First-principles data

r²SCAN run on tetragonal CdPbSb₂ in I4̄2d finished: ρ_calc = 6.384 g/cm3, mean nearest-neighbor separation = 2.852 Å, unit-cell parameter a = 6.637 Å, cell length c = 13.30 Å, average nearest-neighbor distance at the 4-coordinate Pb site = 2.925 Å